Computed values

At the r²SCAN level, monoclinic nickel tungsten oxide (biaxially strained by +3% in the (100) plane) (remark: not the ground state) shows a lowest optical phonon at the zone centre (negative if imaginary) of 84.91 cm⁻¹. According to r²SCAN, infinite-layer CaCuO2 has a volume of 11.6 Å³/atom. According to r²SCAN+rVV10, SrNiGeN (P4/nmm) (remark: doubtful) has a density of states within about 0.2 eV of the Fermi level of 0.262 states/eV per atom. According to M05, orthorhombic Al3BAs4 (Pmm2, #25) has a theoretical band gap of 2.41 eV.